compound & symmetry & case & functional & energy relative to the Cm order [meV/atom] \\
\hline
GeSiN2O & P1 & P1 order with 64% unlike pairs & PBEsol & 2.419 \\